DFT results

## lone Cu adatom on an octahedrally coordinated (1T) ZrS2 monolayer
r2SCAN+rVV10 results
remark: may depend on the cell and k-mesh
d_min(adatom–S) at the saddle point of the lowest-energy hopping path: 2.13 Å
Δz from the clean surface's topmost atom, at the saddle point of the hop with the lowest activation energy: 0.91 Å
net Bader charge at the saddle point of the lowest-energy hopping path: 0.51 e
adatom local spin magnetic moment, magnitude, by Hirshfeld analysis at the saddle of the minimum-barrier hop: 0.00 μ_B

## Ni(CH2CHCH2)(CH2CHCH)* → Ni(CH2CHCH2)* + CH2CHCH* on Al-terminated Ni2Al3(10-11)
harmonic transition-state theory on RPBE//rev-vdW-DF2 results
remark: the saddle has no imaginary mode on a rigid slab; the barrier may be far too high, as the path may not begin at the reactant's lowest pose
log10 of the rate constant of the forward reaction in s⁻¹ at 200 °C: 8.5
log10 of the rate constant of the forward reaction in s⁻¹ at 300 °C: 9.4
log10 of the rate constant of the forward reaction in s⁻¹ at 400 °C: 10.0
log₁₀(k_−1/s⁻¹), reverse step, per site with θ = 1 for each reacting adsorbate, T = 300 °C: 7.3

## zinc-blende InP, tin-vacancy pair (Sn_In–V_P), charge +1, spin 1/2, about Cs symmetry, nucleus: In with 3 P at 2.55 to 2.58 Å, with the most spin, mean of 2 alike
DD-PBE0 on HSE06 geometries results
remark: this charge is never the stable one; the isotropic part lacks core polarization
¹¹⁵In isotropic hyperfine constant: 793 MHz
b(¹¹⁵In) (A∥ = a + 2b): 46.3 MHz

## adsorbate-free Pt(111), C atom (in C2H6N; bonded to 3 H and N; one of 2 alike) of the adsorbed product of the step Hf(NMe2)4 → Hf(NMe2)3* + NMe2*, coverage = 0.94/nm2
r2SCAN ΔSCF on r2SCAN+rVV10 geometries results
remark: not checked against measurements; the program warned about the relaxation's electronic state; the product may have lower forms
core-level C 1s binding-energy shift (relative to C bonded to 3 H and N in gaseous Hf(NMe2)4, a mean over 8 such atoms, after adding the adsorbate-free surface's work function): -0.28 eV
initial-state part of the C 1s shift (relative to C bonded to 3 H and N in gaseous Hf(NMe2)4, a mean over 8 such atoms, after adding the adsorbate-free surface's work function): 2.11 eV
final-state (screening) part of the C 1s shift (relative to C bonded to 3 H and N in gaseous Hf(NMe2)4, a mean over 8 such atoms, after adding the adsorbate-free surface's work function): -2.39 eV

## initially clean Al(110) surface with F at a coverage of 8.9 × 10¹⁴ cm⁻², recoil ejection of AlF from the surface, AlF incl. shared ligands, outward surface-normal recoil of 6.032 eV (one trajectory), 7 Al-Al and 1 F-Al surface bonds, Al 4.31 Å below the top atom, 0.90 nm² cell, 0 K
r2SCAN molecular dynamics results
maximum atomic displacement in the slab as the AlF clears the surface: 2.95 Å

## Si2H6 on clean Cu(100), undissociated, 0.99 molecules/nm²
RPBE results
remark: the same calculation in r2SCAN+rVV10 missed its lab check; at best metastable, as a reacted form is lower in r2SCAN+rVV10
adsorbate binding energy Eb (more negative = stronger binding): 0.20 eV

## alpha-quartz SiO2 [P3221], S on O's site next to Sn on Si's site, charge +3, spin 1/2, about C1 symmetry, nucleus: Sn with 3 O at 1.91 to 2.24 Å and 1 Si at 2.62 Å, part of the defect, 3.54 Å from the atom with the most spin
r2SCAN on HSE06 geometries results
remark: the isotropic part lacks core polarization
isotropic component of the tin-119 hyperfine tensor: 2.36 MHz
anisotropic ¹¹⁹Sn hyperfine coupling constant b (A∥ = a + 2b): -2.09 MHz

## OH/Si(111) at 1 ML coverage (one OH on every topmost Si), etch step (*Si)3Si(OH) + HF(g) → (*Si)2SiF(OH) + *SiH (HF breaking the Si-Si back bond), lateral cell size: 1.15 nm²
r2SCAN+rVV10 results
remark: its k-points omit Γ, so the gap may be too wide
vacuum-referenced highest occupied eigenvalue of the slab prior to the step: -4.56 eV
slab LUMO energy vs. vacuum before the reaction step: -3.26 eV

## 4H-SiC [P63mc], As on Si's site next to P on Si's site, in its lowest form at each charge
DD-r2SCAN results
remark: not checked against measurements
P_min (q = 0), lowest principal value of the elastic dipole tensor Pij (P > 0 for expansion): 3.1 eV
median of the three elastic dipole tensor eigenvalues for the defect with charge 0 (positive when the crystal tends to expand): 4.3 eV
largest eigenvalue of the defect force-dipole tensor at charge 0 (positive when the defect expands the lattice): 17.4 eV

## ordered Hf0.5Zr0.5O2 [#7], aluminum-fluorine pair (Al_Hf–F_O), polar orthorhombic phase, alternating Hf/Zr (001) layers, charge state -2, O site coordinated by 2 Hf (2.04–2.13 Å) and 1 Zr (2.17 Å)
r2SCAN results
remark: such values missed their lab check, which had only other elements; the frozen core may make Hf's shifts 10 to 20% too large
initial-state Hf 4f core-level binding energy shift relative to the pristine crystal for an atom 3.1 Å from the defect center: -0.01 eV
initial-state Hf 4f core-level binding energy shift relative to the pristine crystal for an atom 3.8 Å from the defect center: -0.42 eV
initial-state Hf 4f core-level binding energy shift relative to the pristine crystal for an atom 5.6 Å from the defect center: -0.60 eV

## theta-Al2O3, hydrogen-hydrogen pair (H_i–H_i), charge -1, spin 1/2, about C1 symmetry, nucleus: O with 3 Al at 1.77 to 1.88 Å, 2.26 Å from the atom with the most spin
HSE06 results
remark: this charge is never the stable one
isotropic ¹⁷O HFCC: -36.3 MHz
A_dip(¹⁷O) (A∥ = A_iso + 2A_dip): -6.56 MHz
¹⁷O quadrupole coupling constant: 2.96 MHz
quadrupolar asymmetry parameter ηQ: 0.16
net spin within the atom's Voronoi cell: 0.037 electrons
PAW-sphere s spin population of the atom: 0.004 electrons

## amorphous InGaZnO4 with 6.9 OH/nm², band of the Ga-O stretch of OH bonded to Ga (one mode per cell) at the reacting site before the step O-H* + O-SiH3* → (O)2SiH2* + H2 (earlier: SiH3(NiPr2) binds at O-H and loses NiPr2 as HNiPr2), slab model with a cell area of 1.2 nm²
PBEsol results
remark: not checked against measurements; one small patch, and a learned potential made the glass
per-cell infrared absorption intensity for light polarized normal to the surface: 10 km/mol

## β-Ga2O3 [C2/m], Ca on Ga's site next to a vacancy of O, on the Ga site with 4 O neighbours at a mean 1.84 Å and the O site with 3 Ga neighbours at a mean 1.91 Å, net spin 2 μB at charge +3 and 1 μB at charge +2
DD-r2SCAN results
remark: the host also self-traps holes; such values missed their lab check
vertical photoionisation energy for hole release from charge state +3: 2.62 eV

## cubic Y2O3 [#206], germanium-hafnium pair (Ge_Y–Hf_Y), charge 0, on the Y site with 6 O at 2.28 Å and the Y site with 6 O at 2.25 to 2.33 Å, atom: O with 1 Hf at 2.09 Å and 2 Y at 2.20 to 2.21 Å, 2.1 Å from the defect
PBEsol ΔSCF on r2SCAN geometries results
remark: such values missed their lab check
O 1s binding energy shift with respect to the pristine bulk: -0.31 eV

## HfO2:In (Pca2₁, 6.25% cation-site substitution, 1.56% of O sites vacant for charge balance), (111) film, biaxial strain ε = +2%, one Hf30In2O63 quasirandom cell, lowest-lying unconstrained +P to −P path found, 32 f.u.
HSE06 on r2SCAN+rVV10 geometries results
remark: not checked against measurements
energy barrier for polarization reversal: 30.9 meV per formula unit

## non-crystalline In–Ga–Zn oxide with [In]:[Ga]:[Zn] = 1:1:2, O atom (neighbours Zn at 1.85 Å (which has 3 O), Zn at 2.02 Å (4 O), Zn at 2.02 Å (4 O), In at 2.14 Å (5 O)), defect-free, quenched sample 7, rearranged to a lower-energy structure, broadened by 1 eV, energy axis aligned to the experimental ZnO peak
r2SCAN with a full core hole results
remark: such values missed their lab check; a learned potential made the glass
X-ray absorption onset E_onset at the O K edge (0.25 Mb criterion): 532.27 eV
O K-edge absorption centroid position in the 528–548 eV window: 538.74 eV
O K-edge XAS peak position (1st of 3 peaks): 534.5 eV
O K-edge absorption peak energy (2nd of 3 peaks): 537.4 eV
energy of the 3rd of 3 peaks in the O K-edge XAS spectrum: 542.2 eV

## isolated Ru atom on a WS2 monolayer under 3% in-plane biaxial tensile strain
transition-state theory on r2SCAN+rVV10 results
remark: this method missed its lab check on barriers
k_hop per path along the easiest direction (T = 25 °C): 0.00034 s⁻¹
k_hop per path along the easiest direction (T = 100 °C): 0.62 s⁻¹
k_hop per path along the easiest direction (T = 250 °C): 3300 s⁻¹
k_hop per path along the easiest direction (T = 400 °C): 380000 s⁻¹

## HfSiO4 [#141], substitutional vanadium on the hafnium site, charge 0, spin 1/2, about D2d symmetry, nucleus: O with 1 Si at 1.63 Å, 1 Hf at 2.11 Å and 1 V at 2.17 Å, 2.17 Å from the atom with the most spin, mean of 4 alike
HSE06 results
site-projected net spin of p character (PAW sphere): -0.023 electrons

## reaction AlH(hfac)* → AlH* + hfac* on Al/Cu-terminated θ-CuAl2(101), hfac: hexafluoroacetylacetonate
rev-vdW-DF2 results
remark: this method missed its lab check; the saddle has no imaginary mode on a rigid slab
Ea from the adsorbed reactant: 1.44 eV

## amorphous In-Ga oxide (In:Ga = 3:1), O atom (bonded to 3 In; 2.55 Å from the defect) at an O vacancy holding two H (charge +2; as one H on metal and a hydroxyl; the missing O was bonded to 3 In and 1 Ga; nearest metals In at 2.1 Å, Ga at 2.2 Å, In at 2.2 Å, In at 2.5 Å and In at 3.4 Å)
LAK on r2SCAN geometries results
remark: such values missed their lab check; a learned potential made the glass
¹⁷O quadrupole coupling C_Q (eQV_zz/h): 5.51 MHz

## SnS-type single-layer PbGeSSe (top sublayer Ge + S, bottom sublayer Pb + Se), after relaxation of an initially polar structure
r2SCAN+rVV10 results
remark: not checked against measurements; another form is lower than the polar one
valence-band maximum (VBM) referenced to the upper vacuum level, located 0.80 of the way along Γ→X: -5.533 eV
conduction band minimum at Y relative to the top vacuum level: -4.192 eV

## aqueous reaction NH2OH + H16OSi10 (SMILES O[SiH]1[SiH]2[SiH2][SiH]3[SiH2][SiH]([SiH2]2)[SiH2][SiH]1[SiH2]3) → H19NO2Si10 (SMILES NO[SiH](O)[SiH]1[SiH2][SiH]2[SiH2][SiH2][SiH2][SiH]([SiH2]2)[SiH2]1), undissociated solutes at 1 mol L⁻¹ in pure water, no explicit solvent molecules
ωB97M-V/SMD//B3LYP-D4 results
remark: checked against only a few measurements
ΔrG(25 °C): -54.6 kJ/mol
change in electronic energy on reaction: -97.9 kJ/mol

## H_i in a-Ga-Zn-O (Ga:Zn = 1:1)
HSE06 results
remark: a learned potential made the glass; the activation energy is too high, to judge by measurements
spread (σ) between samples of the long-range migration energy barrier from the most stable site, charge +1: 0.12 eV

## monoclinic ZrO2 [P21/c], Nb on Zr's site next to a vacancy of O, charge -1, spin 1, on the O site with 4 Zr at a mean 2.21 Å, about C1 symmetry, nucleus: Zr with 6 O at 2.08 to 2.20 Å, 3.31 Å from the atom with the most spin
HSE06 results
remark: not checked against measurements
quadrupolar coupling constant of ⁹¹Zr: -37.9 MHz
quadrupolar asymmetry parameter ηQ: 0.69